Calculated properties

With optB88-vdW//rev-vdW-DF2, we obtain for the reaction Rh(acac)(cod)* → Rh(cyclo[CH2CH2CHCHCH2CHCHCH])(acac)* + H* on Rh(211) precovered with 11.2 B per nm² (1.78 nm² cell, acac: acetylacetonate, cod: 1,5-cyclooctadiene) (remark: the same calculation in rev-vdW-DF2 missed its lab check on clean surfaces' barriers; the barrier may be far too high, as the path may not begin at the reactant's lowest pose; the clean surface was searched harder than the layer; it binds differently on the clean surface) a TS energy shift, covered minus clean surface, gas-referenced of 0.95 eV.

With PBEsol on HSE06 geometries, we obtain for the Si_La-N_O complex in A-type lanthanum oxide (charge +1, spin 1/2, on the O site with 6 La at a mean 2.73 Å, about Cs symmetry, nucleus: O with 1 Si at 1.65 Å and 3 La at 2.67 to 2.82 Å, 3.15 Å from the atom with the most spin, mean of 2 alike) (remark: this charge is never the stable one) a ¹⁷O Fermi contact term of -4.07 MHz, an axial component of the ¹⁷O hyperfine tensor, (A∥ − A_iso)/2 of -3.26 MHz, an e²qQ/h for ¹⁷O of -2.80 MHz and a Voronoi spin population of the atom of 0.022 electrons.

Calculations on an intermediate of the gas-phase protolysis HfI4 + (CH3)2NNH2 → Hf(CH3N(CH3)NH)I3 + HI (spin singlet, having only the reactant's H-N and the product's Hf-N among the reacting bonds) with ωB97X-D3(BJ) yield an interatomic distance R(Hf-I) for the bond cleaved during the reaction of 4.77 Å, a Mayer bond index of the Hf-I bond that the reaction cleaves of 0.03, an interatomic distance R(H-N) for the bond cleaved during the reaction of 1.11 Å, a Mayer bond index of the H-N bond that the reaction cleaves of 0.67, a r(Hf–N) for the bond made in the reaction of 2.18 Å and a bond order (Mayer) of the Hf–N bond formed on going from reactants to products of 1.16.

Calculations on the Si_Al defect in theta-alumina (Al site with O coordination number 4 and average bond distance 1.77 Å, supercell moment 0 μB for charge +1, 1 μB for charge 0) with r²SCAN + one-dimensional multiphonon theory with HSE06 coupling (remark: one charge is never the lowest (negative U); from an extrapolated curve; other routes probably dominate; such values missed their lab check badly, and real capture can be far faster) yield a direct NMP electron capture cross section, 300 K, charge state +1 of 4.4e-20 cm².

With r²SCAN on HSE06 geometries, we obtain for the Sn_C-Mg_C complex in cubic diamond (carbon) (charge +2, spin 1, about C3v symmetry, nucleus: Mg with 9 C at 1.82 to 2.05 Å and 1 Sn at 2.25 Å, part of the defect, 3.73 Å from the atom with the most spin) (remark: probably depends on the cell's size; the isotropic part lacks core polarization) an isotropic HFCC of magnesium-25 of 0.78 MHz and an axial component b of the ²⁵Mg hyperfine tensor (A_∥ = A_iso + 2b) of 0.49 MHz.

Calculations on wurtzite-type GaN with beryllium substituted on 16.7% and hafnium on 16.7% of the cation sites (cell relaxed to zero stress, single Ga32Be8Hf8N48 SQS, all units switched together via the layered hexagonal phase) with DFT-r2SCAN (remark: the same calculation in r2SCAN+rVV10 missed its lab check; real films switch at far lower fields) yield an ideal coercive field from the steepest point of the switching energy profile, forward of 25.7 MV/cm and an intrinsic switching field from the maximum slope of the energy path, backward of 25.2 MV/cm.

Calculations on an In atom (bonded to 6 O; 3.91 Å from the defect) at an O vacancy (charge 0; the missing O was bonded to 3 In; nearest metals In at 1.8 Å, In at 1.9 Å, In at 2.4 Å, Zn at 3.0 Å and In at 3.8 Å) in amorphous In-Zn-O with In:Zn = 5:1 with LAK on r²SCAN geometries (remark: such values missed their lab check, which had only other elements; a learned potential made the glass) yield a ¹¹⁵In quadrupolar coupling constant C_Q of 321 MHz.

With DFT-r2SCAN, we obtain for polar orthorhombic (Pca21) HfO2 with Ce on 12.5% of the cation sites ((001) film at -2% biaxial strain, one quasi-random Hf28Ce4O64 cell, uniform polarization reversal through the tetragonal structure) (remark: the same calculation in r2SCAN+rVV10 missed its lab check; real films switch at far lower fields) an ideal coercive field from the steepest point of the switching energy profile, forward of 14.7 MV/cm and an intrinsic switching field from the maximum slope of the energy path, backward of 14.0 MV/cm.